Calculated properties

* Mg2AuN [R3m]: r²SCAN density ρ 7.555 g/cm3, mean NN distance 2.297 Å, lattice parameter along the a axis 3.166 Å, lattice constant c 19.72 Å, average distance from the Mg site to its 3 nearest neighbors 2.101 Å
* ordered SnS0.5Se1.5 [Pm]: r2SCAN+D3(BJ) density ρ 5.496 g/cm3, mean NN distance 2.650 Å, lattice parameter along the a axis 6.173 Å, lattice parameter b 3.784 Å, lattice constant c 6.549 Å, conventional unit-cell parameter β 90.04 deg
* Sr2Ge [Fm-3m]: r²SCAN density ρ 3.676 g/cm3, mean NN distance 3.313 Å, lattice parameter along the a axis 7.651 Å, average distance from the Sr site to its 4 nearest neighbors 3.313 Å
* Cs4SiCN4 [C2/m]: r²SCAN density ρ 3.914 g/cm3, mean NN distance 2.079 Å, lattice parameter along the a axis 12.89 Å, lattice parameter b 6.443 Å, lattice constant c 6.475 Å, conventional unit-cell parameter β 97.87 deg
* SrZn2Ag3 [P6/mmm]: r²SCAN density ρ 7.395 g/cm3, mean NN distance 2.802 Å, lattice parameter along the a axis 5.742 Å, lattice constant c 4.262 Å, average distance from the Zn site to its 6 nearest neighbors 2.700 Å
* ordered ZnSe0.5Te0.5 [P3m1]: r²SCAN density ρ 5.463 g/cm3, mean NN distance 2.505 Å, lattice parameter along the a axis 4.161 Å, lattice constant c 6.837 Å, average distance from the Zn site to its 4 nearest neighbors 2.555 Å
* ZnSiBi2 [I-42d]: r²SCAN density ρ 6.941 g/cm3, mean NN distance 2.706 Å, lattice parameter along the a axis 6.282 Å, lattice constant c 12.40 Å, average distance from the Bi site to its 4 nearest neighbors 2.708 Å
* Na2TlSbSe4 [I-42m]: r²SCAN density ρ 4.635 g/cm3, mean NN distance 2.715 Å, lattice parameter along the a axis 7.627 Å, lattice constant c 8.473 Å, average distance from the Sb site to its 4 nearest neighbors 2.489 Å
* YZr2Rh2Pt [I4/mmm]: GGA-PBEsol density ρ 10.06 g/cm3, mean NN distance 2.792 Å, lattice parameter along the a axis 4.644 Å, lattice constant c 20.58 Å, average bond length from Rh to its 13 closest atoms 3.018 Å, average bond length from Pt to its 13 closest atoms 3.055 Å
* Mg2Ge4S3Se3 [Cm]: HSE06 density ρ 4.408 g/cm3, mean NN distance 2.554 Å, lattice parameter along the a axis 20.04 Å, lattice parameter b 3.864 Å, lattice constant c 6.959 Å, conventional unit-cell parameter β 110.0 deg
* MgNdPtGe2 [I-4m2]: GGA-PBEsol density ρ 8.897 g/cm3, mean NN distance 2.646 Å, lattice parameter along the a axis 4.137 Å, lattice constant c 11.10 Å, average distance from the Nd site to its 16 nearest neighbors 3.315 Å
* Cs2Li2ThO4 [C2/m]: r²SCAN density ρ 6.070 g/cm3, mean NN distance 2.255 Å, lattice parameter along the a axis 12.97 Å, lattice parameter b 3.678 Å, lattice constant c 7.050 Å, conventional unit-cell parameter β 110.5 deg
* CdHgSnSiBi4 [I-4]: r²SCAN density ρ 7.458 g/cm3, mean NN distance 2.785 Å, lattice parameter along the a axis 6.679 Å, lattice constant c 12.94 Å, average bond length from Hg to its 4 closest atoms 2.926 Å, average bond length from Cd to its 4 closest atoms 2.894 Å
* AgInC4N4 [P-43m]: r²SCAN density ρ 2.067 g/cm3, mean NN distance 1.362 Å, lattice parameter along the a axis 6.403 Å, average distance from the In site to its 4 nearest neighbors 2.152 Å
* VNb5N3 [Cm]: r²SCAN density ρ 7.926 g/cm3, mean NN distance 2.099 Å, lattice parameter along the a axis 5.222 Å, lattice parameter b 9.099 Å, lattice constant c 4.918 Å, conventional unit-cell parameter β 91.49 deg
* AgNa2YCl6 [R3]: GGA-PBEsol density ρ 3.023 g/cm3, mean NN distance 2.651 Å, lattice parameter along the a axis 6.884 Å, lattice constant c 18.28 Å, average distance from the Ag site to its 6 nearest neighbors 2.732 Å